DFT results

orthorhombic Al₂VTi₂ (Amm2, No. 38)
functional: r2SCAN
mean Bader charge (Ti): 0.69 e
mean Bader charge (V): -0.10 e
mean Bader charge (Al): -0.64 e